Simulation summary

r²SCAN predicts that Sc4NiRu2In (R-3m) has a mean Bader charge (Sc) of 1.49 e, a mean Bader charge (Ni) of -1.30 e, a mean Bader charge (Ru) of -1.89 e and a mean Bader charge (In) of -0.88 e.
r²SCAN gives tetragonal Y₃MgIr₂ (P4/mmm) a mean Bader charge (Y) of 1.55 e, a mean Bader charge (Mg) of -0.40 e and a mean Bader charge (Ir) of -2.13 e.
r²SCAN gives trigonal RhIr₂Ga₆ (P3̄m1) a bulk modulus of 146 GPa.
r2SCAN+rVV10 predicts that orthorhombic LiBaLuSe₃ (Cmcm) has a formation energy of -2.09 eV per atom.
HSE06 predicts that Ta3O7F (Cmmm) has a calculated band gap of 3.50 eV.
r²SCAN predicts that orthorhombic VRuB₃ (Cmcm) has an elastic constant (C44) of 209 GPa, an elastic constant (C55) of 199 GPa and an elastic constant (C66) of 167 GPa.
r²SCAN predicts that triclinic chromic sulfide (P1̄) has a mean Bader basin volume (Cr) of 9.5 Å³ and a mean Bader basin volume (S) of 22.1 Å³.
r2SCAN+rVV10 predicts that Nb4SiTe4 (Pbam) has a formation energy of -0.71 eV per atom.